Q: What does r²SCAN+rVV10 give for GaAlSe3 (010) (Cc) (top layer half a plane of Ga2Se2, then AlSe2)?
A: The surface energy is 0.6 J/m^2.

Task: estimate the r²SCAN+rVV10 result for Sb4As2Se3 (101) (C2/m) (top layer Sb4As2Se3, then Sb4As2Se3).
Answer: mean in-plane tensile surface stress -0.3 N/m